GaSb [F4̄3m], in shear on (110) along [1-10], other stresses relaxed by RPBE (remark: not checked against measurements) -> engineering shear strain γ at the ideal shear strength 28 %